| Crystal | Symmetry | Theory | Result |
|---|---|---|---|
| V5Ni | Cmmm | PET-OMat-S (machine-learned potential) | lowest optical phonon at the zone centre (negative if imaginary) 143.7 cm⁻¹ |
| rhombohedral BaMg₂Cu | R3m, rhombohedral | MS-PBEl | computed band gap 0.00 eV |